Computed values

| formula | symmetry | system | theory | result |
|---|---|---|---|---|
| hafnium titanium sulfide (Hf2TiS6) | P-3m1 | biaxial ε∥ = -2%, (0001) plane | HSE06+D3 | wavenumber of the lowest-lying optical phonon at the Brillouin zone centre (negative if imaginary) 16.47 1/cm |
| Ga4PBi3 | R3m | - | PET-MAD-S 1.6 (machine-learned potential) | volume 29.0 Å³ per atom |
| Cu2In2Te3S | C2 | - | hybrid DFT (HSE06) | volume 28.1 Å³ per atom |
| In2CuGa3O6 | C2/m | +3% biaxial strain in the (001) plane, other dimensions held | N12 | mean density of states in a window of roughly ±0.4 eV centred on EF 0.212 states/eV per atom |